First-principles data

According to r²SCAN, C₂HfTeZr₂ (P6₃/mmc) has a shear modulus of elasticity of 114 GPa and a tensile modulus of 279 GPa. According to r²SCAN, Cu₈F₄₈GdLiSb₆ (R3̄) has an enthalpy of formation of -2.3 eV/atom. According to DD-RSH-CAM with spin-orbit coupling, foordite (tin niobate) has a calculated excess of the smallest direct bandgap over the fundamental bandgap at the DD-RSH-CAM level of 0.15 eV. According to r2SCANh, Bi₃GaNbO₃₆Ta₁₁ (P1) has a net magnetic moment μ of 0.0 μB per atom. According to HSE06, Pd₄Se (P4̄2₁c) has a ρ of 10.69 g/cm³ and an energy above the convex hull of competing phases of -29 meV atom⁻¹. When Pd4Se (P-421c) is measured, the density is 10.74 g/cm³ (pycnometry). According to r2SCAN+rVV10, RbReO4 (Pnma) has a ρ of 5.33 g/cm³, an energy above the convex hull of competing phases of 7 meV atom⁻¹ and an E_coh of 5.42 eV/atom. In experiments on RbReO4 (H0_4, I41/a), the density is 4.99 g/cm³. At the HSE06 level, BCa₃O₃₂V₁₂ (P1) shows a calculated band gap of 2.5 eV. According to r²SCAN, GaMo₄Ta (Cmmm) has a net magnetic moment μ of 0.0 μB per atom. According to DD-r2SCANH with spin-orbit coupling, Ba4SiTe2 (I-42d) has a calculated band gap of 1.2 eV. At the r2SCAN+U level, iron orthotantalate (P2/c) shows an average volume per atom of 11 Å³ per atom. According to r²SCAN, C₂₄Ca₁₁Zr (P1̄) has an average volume per atom of 16 Å³ per atom. At the r2SCAN+rVV10 level, the (001) surface of Ba2Th2ScSb3S2 (I4/mmm) shows a surface energy of 0.5 J m-2. According to vdW-DF-cx, BrSeTa (Pmn2₁) has a ρ of 8.16 g/cm³, an energy above the convex hull of competing phases of 15 meV atom⁻¹ and a density of states at the Fermi level of 0.29 per eV per atom. At the r²SCAN level, a CoFeMn(101) slab (P2₁/m) shows a work function φ of 3.9 eV. According to r2SCAN+rVV10, rubidium bromide (Cmcm) has a net magnetic moment μ of 0.0 μB per atom. According to HSE06, rock-salt MgSe (Fm-3m) has a calculated Eg (direct) of 3.59 eV and a calculated SOC-corrected band gap of 2.52 eV. When MgSe (zinc blende, F-43m) is measured, the band gap is 4.05 eV (300 K). When MgSe (zincblende, F-43m) is measured, the band gap is 4.0 eV.